HSE predicts that a neutral In interstitial in SrLa5In6 in Immm (24-atom cell) has a density of states within about 0.4 eV of the Fermi energy of 0.549 states/eV per atom.